Simulation summary

pristine Rh(111), surface Rh atom (bonded to H and 9 Rh, and to Cl of the adsorbate; 0.1 Å above the adsorbate-free surface's top heavy atom) beside the adsorbed product of the step SiH2Cl* → SiH2* + Cl* (earlier: SiH2Cl2 dissociates at its bond to Cl), adsorbed at an areal density of 1.01/nm² by r2SCAN+rVV10 (remark: the product may have lower forms) -> d_Rh-H 1.94 angstrom, d_min(Rh–Rh) 2.65 angstrom, max. Rh-Rh bond distance 2.75 angstrom, length of the Rh-Cl bond to the adsorbed species 2.49 angstrom